Computed values

Within hybrid DFT (HSE06), a (101̄0)-oriented surface of In₂Sc₃Mg (P3̄m1, No. 164) (12.9 Å thick film) (remark: doubtful: it includes the strain energy of another functional's geometry) is found to have a surface energy γ of 1.3 J/m2.
A (001)-oriented surface of RhSrAs (P2₁3, No. 198) (13.0 Å thick film) was studied in DFT-PBEsol, where its surface energy γ equals 1.1 J/m2.